With transition-state theory on r2SCAN+rVV10 (no better than guessing on published processes), we obtain for the initial uptake of tricarbonyl(trimethylenemethane)ruthenium with no inhibitor on 2×1 reconstruction of Si(100) saturated with one H per dimer atom, compared against amorphous SiO2 carrying 4.1 OH per nm² (precursor at 10 Pa) (remark: this method missed its lab check on sticking probabilities; first steps on ideal surfaces, not a film's selectivity; one patch of a glass that a learned potential made; the reference surface relaxed to a lower form; the slab has a lower form; this approach missed its lab check on selectivity; uptake on H-terminated Si is rough) a log10(uptake rate on H-terminated Si / uptake rate on SiO2) at 150 °C of -10.1.